Simulation summary

compound & space group & case & theory & remark & result \\
\hline
Cs4Cu2SbBi & Amm2, no. 38 & neutral missing Sb atom (v(Sb)), 32-atom simulation cell & r2SCAN+D3(BJ) & - & M_tot per cell 0.987 Bohr magnetons; largest local spin magnetic moment μ_spin 0.035 Bohr magnetons \\
MgAg2Cu & I-4m2 & - & EAM (force field) & - & arithmetic mean of the Voigt and Reuss shear moduli 24.67 GPa; E_Hill 68.40 GPa; c11 112.2 GPa; c12 97.12 GPa; c13 90.67 GPa; c33 119.7 GPa \\
Zn2Hg3STe4 & Cm & - & Stillinger-Weber (force field) & - & atomic volume 29.3 Å3/atom \\
M'-gadolinium tantalate & - & Ti-on-Ta substitution (Ti(Ta)), 1-in-4 replacement & PET-OMat-S (machine-learned potential) & - & ΔE_sub 1.55 eV \\
Hg2GeSiP4 & I-4, no. 82 & - & r2SCAN meta-GGA & - & bulk modulus B0 80 GPa \\
NbS2 & R3m & sheet, 4 layers & DFT (PBEsol) & - & D(E) averaged from about 0.2 eV below to about 0.2 eV above EF 0.664 states/eV per atom \\
Zn6S2Se3Te & P-4m2, no. 115 & neutral Te-on-Se antisite (Te(Se)) (site 1 of 2), 24-atom supercell, elemental reference states & MS-B86bl & doubtful: it includes the strain energy of another functional's geometry & energy of formation 0.59 eV \\
InSb-IV & Cmcm & - & DFT (PBEsol) & doubtful & D(E) averaged from about 0.4 eV below to about 0.4 eV above EF 0.365 states/eV per atom \\
BaLaCuO4 & I4mm, no. 107 & - & r2SCAN+SOC & - & D(E) averaged from about 0.4 eV below to about 0.4 eV above EF 0.259 states/eV per atom \\
AgSO4 & I-4 & (100) surface, 8.8 Å film & HSEsol & - & work function φ 7.97 eV \\
Sc2Rh5ZnB2 & P4/mbm, no. 127 & Ga-on-B substitution (Ga(B)), 1-in-8 replacement & HSE06 hybrid DFT & - & D(E) averaged from about 0.4 eV below to about 0.4 eV above EF 0.287 states/eV per atom \\
TaGa2Al & I4/mmm & (100) surface, 15.2 Å film & HSE03 & - & calculated band gap 0.00 eV \\